Relaxed structures from a DFT study of Ni on Sn's site in SnO2 (P42/mnm)

They can include metastable forms and reference structures, such as a clean host or a free molecule. Learned potentials proposed many of the starting structures, and made any amorphous part.

A periodic cell (NiO80Sn39, charge -2, net moment 2 μB), relaxed in r2SCAN:
120
Lattice="9.5192 -4.7596 -6.4013 -4.7596 -9.5192 6.4013 -9.5192 4.7596 -6.4013" pbc="T T T"
O 0.924 -0.931 -11.19
Sn -0.001 0 -9.665
O 1.457 -3.328 -9.592
O -1.47 -1.455 -9.587
O -3.324 1.474 -9.589
O -3.829 -5.666 -8.008
O -0.933 -3.832 -8.001
O 3.816 -3.836 -7.995
Sn -2.395 -2.372 -8.007
Sn 2.362 -2.375 -8.004
O -3.859 -0.914 -7.994
O 0.916 -0.921 -8.006
O -5.712 0.939 -8.005
O -3.298 -8.065 -6.401
O -1.444 -6.214 -6.401
O 3.303 -6.214 -6.401
Sn -4.759 -4.768 -6.401
Sn -0.015 -4.762 -6.401
Sn 4.766 -4.75 -6.401
O -3.311 -3.299 -6.401
O 1.441 -3.303 -6.401
O 6.187 -3.277 -6.401
O -1.47 -1.454 -6.401
O -6.228 -1.445 -6.401
Sn -4.787 0.032 -6.401
Sn -0.001 0 -6.401
O -8.047 1.423 -6.401
O -3.303 1.461 -6.401
O -5.685 -8.588 -4.789
O -0.904 -8.605 -4.79
O 3.833 -8.594 -4.804
Sn -7.093 -7.179 -4.802
Sn -2.411 -7.181 -4.825
Sn 2.379 -7.139 -4.802
Sn 7.169 -7.097 -4.825
O -3.829 -5.666 -4.794
O 0.926 -5.684 -4.804
O 5.662 -5.673 -4.79
O -5.672 -3.818 -4.799
O -0.933 -3.832 -4.801
O 3.816 -3.836 -4.808
Sn -7.14 -2.379 -4.8
Sn -2.395 -2.372 -4.795
Sn 2.363 -2.375 -4.798
O -8.608 -0.941 -4.799
O -3.859 -0.914 -4.808
O 0.916 -0.921 -4.796
O -5.712 0.939 -4.797
Sn -7.187 2.42 -4.803
O -1.437 -10.992 -3.188
Sn 0.015 -9.54 -3.197
Sn 4.77 -9.511 -3.205
O -3.291 -8.063 -3.185
O 1.463 -8.068 -3.2
O 6.215 -8.048 -3.22
O -6.218 -6.191 -3.19
O -1.457 -6.23 -3.22
O 3.296 -6.21 -3.2
Sn -9.504 -4.781 -3.204
Sn -4.749 -4.751 -3.196
Sn -0.011 -4.767 -3.205
Sn 4.743 -4.738 -3.197
O -8.057 -3.308 -3.2
O -3.304 -3.289 -3.18
O 1.457 -3.328 -3.21
O -10.976 -1.47 -3.181
O -6.223 -1.45 -3.2
O -1.47 -1.456 -3.215
Sn -9.531 -0.008 -3.196
Sn -4.776 0.022 -3.204
O -3.324 1.474 -3.213
Sn -0.001 0 -3.137
Sn 2.426 -11.938 -1.598
O 0.951 -10.458 -1.603
O -5.676 -8.598 -1.605
O -0.901 -8.604 -1.593
O 3.847 -8.578 -1.601
Sn -7.123 -7.143 -1.602
Sn -2.366 -7.147 -1.606
Sn 2.379 -7.139 -1.6
O -8.577 -5.682 -1.593
O -3.828 -5.687 -1.599
O 0.911 -5.7 -1.601
O -0.932 -3.853 -1.607
O -10.423 -3.845 -1.611
O -5.687 -3.835 -1.597
Sn -11.93 -2.422 -1.575
Sn -7.14 -2.379 -1.598
Sn -2.35 -2.337 -1.575
Sn 2.332 -2.34 -1.598
O -8.593 -0.924 -1.597
O -3.857 -0.914 -1.611
O 0.924 -0.931 -1.612
O -1.458 -10.979 0
O 3.287 -10.942 0
Sn 0.026 -9.551 0
O -3.291 -8.065 0
O 1.467 -8.073 0
O -10.948 -6.242 0
O -6.202 -6.216 0
O -1.45 -6.22 0
Sn -9.527 -4.768 0
Sn -4.746 -4.757 0
Sn -0.002 -4.75 0
O -8.064 -3.305 0
O -3.317 -3.304 0
O -1.463 -1.454 0
Ni -0.001 0 0
O 0.951 -10.458 1.604
O -5.676 -8.598 1.605
O -0.901 -8.604 1.594
Sn -7.123 -7.143 1.603
Sn -2.366 -7.147 1.607
O -8.576 -5.682 1.594
O -3.828 -5.687 1.6
O -0.932 -3.853 1.607
O -1.437 -10.992 3.188
O -3.29 -8.063 3.186
O -6.218 -6.191 3.191
O -5.685 -8.588 4.789
